First-principles data

| Crystal | Symmetry | Functional | Valence-band spin splitting Δv [meV] | Coefficient α of the SOC-induced valence-band spin splitting [eV Å] | Spin-orbit-induced spin splitting in the conduction band [meV] | Spin-splitting coefficient αCB [eV Å] |
|---|---|---|---|---|---|---|
| ordered Cs0.75K0.25Au | Pmmm, #47 | r2SCAN with spin–orbit coupling | 0.00 | 0.00 | 0.00 | 0.00 |
| BaGaAs | Cm, #8 | r2SCAN with spin–orbit coupling | 16 | 0.28 | 0.00 | 0.15 |
| iridium(III) sulfate | R-3, #148 | r2SCAN with spin–orbit coupling | 0.00 | 0.00 | 0.00 | 0.00 |
| C9H6CrO3 | P21/m | r2SCAN with spin–orbit coupling | 0.00 | 0.00 | 0.00 | 0.00 |